TiV2Sb (P42/mmc) was studied in r2SCAN meta-GGA, where its shear modulus μ equals 65.2 GPa, its modulus of elasticity equals 164 GPa, its Poisson ratio equals 0.26, its ρ_calc equals 6.99 g cm⁻³, its bulk modulus under hydrostatic loading equals 112 GPa and its universal anisotropy index A^U equals 0.49.

BaMg2 (P63/mmc) was studied in r2SCAN meta-GGA, where its shear modulus μ equals 13.5 GPa, its modulus of elasticity equals 33.7 GPa, its Poisson ratio equals 0.25, its ρ_calc equals 3.03 g cm⁻³, its bulk modulus under hydrostatic loading equals 22.6 GPa and its universal anisotropy index A^U equals 0.17.

the manganese fluoride MnF₅ (P2₁) was studied in r2SCAN+U+rVV10, where its shear modulus μ equals 11.4 GPa, its modulus of elasticity equals 27.4 GPa, its Poisson ratio equals 0.20, its ρ_calc equals 3.39 g cm⁻³, its bulk modulus under hydrostatic loading equals 14.9 GPa and its universal anisotropy index A^U equals 0.74.

Within r2SCAN meta-GGA, Zr2TiAuN (P4/mmm) is found to have a shear modulus μ of 90.1 GPa, a modulus of elasticity of 231 GPa, a Poisson ratio of 0.28, a ρ_calc of 8.93 g cm⁻³, a bulk modulus under hydrostatic loading of 173 GPa and a universal anisotropy index A^U of 0.27.